Simulation summary

According to HSE06, La2Au3Ag (Pmm2, no. 25) (on the lattice of La2Au3Cu) has a theoretical band gap of 0.00 eV. According to HISS+SOC, Ti4PAsBiSb (P2/m, no. 10) has a theoretical band gap of 0.00 eV. At the HSE06 level, Na2MgHfTe4 (P2/m, no. 10) shows a theoretical band gap of 0.92 eV. At the PBEsol level, Ga5Al2As4Sb3 (R3m, no. 160) (-1% biaxial strain in the (10-10) plane) shows a theoretical band gap of 0.00 eV. At the PBE0 level, CsLaSe2O8 (P-3m1) (on the lattice of CsLaS2O8) shows a theoretical band gap of 7.07 eV. At the TM level, ZrMo3CN3 (Amm2) (on the lattice of ZrNb3CN3) shows a theoretical band gap of 0.00 eV. According to TM, Nb4B2SnAs (P-6m2) has a theoretical band gap of 0.00 eV. At the LDA level, Na2AgInSe2 (P-6m2, no. 187) shows a theoretical band gap of 0.00 eV. At the HSE06 level, Mo3NbN4 (I4/mmm, no. 139) shows a theoretical band gap of 0.00 eV. According to HSE06, Ag2Cu3Al2 (C2/m) (-3% uniaxial strain along [001]) has a theoretical band gap of 0.00 eV. At the TASK level, Al3B2As5 (I-4m2) shows a theoretical band gap of 1.24 eV. According to LDA, Ir2Si (P-62m) has a theoretical band gap of 0.00 eV. According to PBE0, CsRbBi2F8 (C2, no. 5) has a theoretical band gap of 6.84 eV. When unstrained AlP (zincblende, F-43m) is measured, the band gap is 2.45 eV (298 K, indirect). At the HSE06 level, wurtzite AlP (P63mc) (+2% biaxial strain in the (0001) plane, other dimensions held) shows a theoretical band gap of 2.66 eV. At the HSEsol level, Hf2NbIrO8 (Cmm2) shows a theoretical band gap of 1.86 eV. According to WC, Zn3Ru (P63/mmc) has a theoretical band gap of 0.00 eV. At the HSE06 level, GeSi3 (P-6m2, no. 187) (-3% biaxial strain in the (0001) plane) shows a theoretical band gap of 0.85 eV. At the HSE06 level, Mg2CdZn2Se5 (R3m) shows a theoretical band gap of 2.28 eV. At the GW (G0W0@r²SCAN) level, RbCsPtC2 (P3m1) shows a theoretical band gap of 1.99 eV. According to r²SCAN, RhPt5 (C2/m) has a theoretical band gap of 0.00 eV. According to HSE06, Pt6AuAs (Fm-3m, no. 225) has a theoretical band gap of 0.00 eV. According to GW (G0W0@HSE06), Sc3In2GaN6 (P3m1) (+2.25% shear strain between [1-100] and [0001]) has a theoretical band gap of 2.49 eV. According to HSE06, K2HfCl4Br2 (I4/m) has a theoretical band gap of 5.04 eV. According to GW (G0W0@PBEsol), B2 CoGa (Pm-3m) (+2% biaxial strain in the (111) plane) has a theoretical band gap of 0.00 eV. According to DD-r²SCANH, CsRbLiGaH6 (P3m1) has a theoretical band gap of 3.68 eV. According to HSE12, In3GaS3Se3 (R3, no. 146) has a theoretical band gap of 0.72 eV. According to r²SCANh, In4P3Sb (P-43m, no. 215) has a theoretical band gap of 0.78 eV. According to PBEsol, AgPbF6 (P-1, no. 2) has a theoretical band gap of 0.00 eV. According to rVV10, AgNi2AlO4 (I-42m) (on the lattice of AgZn2AlO4) has a theoretical band gap of 0.00 eV. At the r²SCAN+SOC level, Mn2N (Pnnm, no. 58) shows a theoretical band gap of 0.00 eV. According to r²SCAN-L, Cs2LiScCl6 (P-3m1, no. 164) has a theoretical band gap of 4.06 eV. As measured, unstrained Al (phase not stated) has a band gap of 0 eV (a metal, no gap). According to GW (G0W0@PBEsol), hexagonal close-packed Al (-1.6% uniaxial strain along [0001]) has a theoretical band gap of 0.00 eV.